First-principles data

PBE run on CaRhBe [Pnma] finished: magnetic moment per atom = 0.00 μB per atom
HSE06+D3 run on CuInGeSe4 [I-4] finished: magnetic moment per atom = 0.00 μB per atom
r2SCAN run on UGa2 [P6/mmm] finished: density = 9.82 g/cm3, energy relative to competing phases = -36 meV atom⁻¹, E_coh = 4.10 eV per atom, D(E_F) = 0.64 per eV per atom; vs observed: density = 10.3 g/cm³ (AlB2 type, 298 K, X-ray density, X-ray diffraction)
r2SCAN run on Li2MgS2 [Pna21] finished: enthalpy of formation = -1.47 eV per atom
HSE06 run on SrBeP4O12 [C2] finished: magnetic moment per atom = 0.00 μB per atom
r2SCAN run on Ti3V3Sn2 [R32] finished: V/N = 16.9 Å³/atom
HSE06 run on SrTa2O6 [P-31m] finished: calculated band gap E_g = 6.05 eV; vs observed: SrTa2O6 (phase not stated): band gap = 4.4 eV (powder)
Boltzmann equation in PET-MAD (on a structure that the potential relaxed and DFT didn't) run on ordered BaTe0.8Se0.2 [I4/m], temperature: 300 finished: phonon mean free path at 50% cumulative lattice thermal conductivity at room temperature (BTE, machine-learning potential) = 27.4 nm
PBE run on CsLaFeI7 [R3m] finished: calculated smallest direct band-gap energy E_g,dir = 0.59 eV
DD-r2SCANH with spin-orbit coupling run on RbAuTe [Pmma] finished: calculated band gap E_g = 2.55 eV
r2SCAN+rVV10 run on BaHfSe3 [R-3c] finished: V/N = 27.8 Å³/atom
r2SCAN run on LiYCoGa5 [P4/nmm] finished: magnetic moment per atom = 0.00 μB per atom